{"compound": "ZrB2", "space_group": "#191", "system": "H_i migration, at the energy maximum along the (001) in-plane migration path, H 2-fold coordinated by B", "method": "r2SCAN", "net Bader charge of hydrogen [e]": -0.70, "Bader atomic volume of hydrogen [Å3]": 3.8}
{"compound": "vacuum-separated ZrO2 (100) slab containing 6 cation planes and constructed from the cubic structure (space group Fm-3m)", "system": "no adsorbates, symmetry imposed", "method": "r²SCAN on r²SCAN+rVV10 geometries", "remark": "not checked against measurements; keeps its phase only while its symmetry is held", "surface energy per unit area (mean of both faces) [J/m2]": 2.4, "ΔE vs. bulk monoclinic (P21/c) [meV per cation]": 814.3, "magnitude of the vacuum-level step across the film [eV]": 0.00}
{"compound": "bare Ru(0001)", "system": "reaction [C5H7O2]* + HfCp2Cl2 → Cl* + [C5H7O2]Hf(C5H5)2Cl* (HfCp2Cl2 = dichlorobis(cyclopentadienyl)hafnium) at a full inhibitor layer of acetylacetone (enol) (bound by Hacac → C5H7O2* + ½ H2; 2.5 per nm²), less one molecule per cell,, 1.57 nm² cell", "method": "r²SCAN+rVV10", "remark": "not checked against measurements", "apparent barrier (transition state vs. separated reactants) [eV]": -0.54, "surface reaction barrier starting from the adsorbed state [eV]": 0.62, "reaction energy to the adsorbed products, relative to the separated reactants [eV]": -1.34}
{"compound": "a single Sn adatom on Mo(110)", "method": "transition-state theory on RPBE with r²SCAN+rVV10's prefactor", "remark": "the same calculation in r2SCAN+rVV10 missed its lab check on barriers", "rate constant k_hop(25 °C) per path, easiest direction [s⁻¹]": 930000, "rate constant k_hop(100 °C) per path, easiest direction [s⁻¹]": 1.7e+07, "rate constant k_hop(250 °C) per path, easiest direction [s⁻¹]": 4.9e+08, "rate constant k_hop(400 °C) per path, easiest direction [s⁻¹]": 3.1e+09}
{"compound": "low-density a-InGaZnO4 model with ρ = 5.53 g·cm⁻³", "system": "Ga atom (bonded to 4 O; 2.76 Å from the defect) at interstitial H (charge -1; as a hydroxyl; nearest metals Ga at 2.3 Å, Zn at 2.4 Å, Zn at 2.7 Å, Ga at 2.8 Å and In at 2.9 Å)", "method": "HSE06 on r²SCAN geometries", "remark": "such values missed their lab check; a learned potential made the glass; metals trap two of the electrons, and in HSE06 such forms are almost never as stable as charge +1", "⁷¹Ga C_Q [MHz]": 16.1}
{"compound": "amorphous In-Ga-Zn oxide (In:Ga:Zn = 5:1:6)", "system": "O atom (bonded to 2 In and 2 Zn; 2.79 Å from the defect) at interstitial H (charge -1; as H on metal; nearest metals Zn at 1.9 Å, In at 2.0 Å, In at 2.2 Å, Zn at 3.2 Å and Ga at 3.3 Å)", "method": "r2SCAN", "remark": "such values missed their lab check; a learned potential made the glass; usually not the lowest form at this charge", "¹⁷O quadrupolar coupling constant C_Q [MHz]": 2.42, "EFG asymmetry parameter η": 0.77}
{"compound": "Mo(NH2)(CO)3 on β-Mo2N(001) with both Mo and N atoms in the terminating layer", "method": "rev-vdW-DF2", "longest C–O bond in the adsorbed species [Å]": 1.36, "intra-adsorbate Mo–N bond length [Å]": 2.23}
{"compound": "Si4O5N2 in non-crystalline form", "system": "one Ar atom, bottleneck of one cell, ring = 6 Si + 1 N + 5 O, d(bottleneck center–nearest atom) = 1.97 Å in the unperturbed host, guest–host d_min = 2.54 Å for Ar···O", "method": "transition-state theory on r²SCAN+rVV10", "remark": "not checked against measurements; a learned potential made the glass; uncertain by an order of magnitude or more; a real film may be far more permeable", "log10 of that cell's dilute-gas permeability in mol/(m s Pa) at 25 °C": -50.7, "log10 of that cell's dilute-gas permeability in mol/(m s Pa) at 200 °C": -37.1, "log10 of that cell's dilute-gas permeability in mol/(m s Pa) at 400 °C": -30.2, "log10 of that cell's dilute-gas permeability in mol/(m s Pa) at 900 °C": -23.2}